Calculated properties

## (Si, C)-codoped zb-AlN (Si on 2.08% of cation sites, C on 2.08% of anion sites), stress-free, one quasi-random Al47SiCN47 cell
DFT-LDA results
remark: not checked against measurements
energy difference from the wurtzite phase, E − E_wurtzite: 44.6 meV per formula unit

## zinc blende GaN with Be on 25% of the cation sites and Sn on 25% of the cation sites, stress-free, one quasi-random Ga24Be12Sn12N48 cell
HSE06 on r2SCAN+rVV10 geometries results
remark: not checked against measurements
energy difference from the wurtzite phase, E − E_wurtzite: 19.6 meV per formula unit

## rock salt ZnO with Co on 16.7% of the cation sites, stress-free, one quasi-random Zn40Co8O48 cell
r2SCAN meta-GGA results
remark: the same calculation in r2SCAN+rVV10 missed its lab check; a structure has almost no gap, so the k-mesh may be too coarse
energy difference from the wurtzite phase, E − E_wurtzite: 179.4 meV per formula unit

## strontium and zirconium co-doped AlN, hexagonal BN-like polymorph with planarity enforced, 4.17% and 4.17% of cation sites respectively, stress-free, one quasi-random Al44Sr2Zr2N48 cell
DFT-LDA results
remark: not checked against measurements
energy difference from the wurtzite phase, E − E_wurtzite: 195.0 meV per formula unit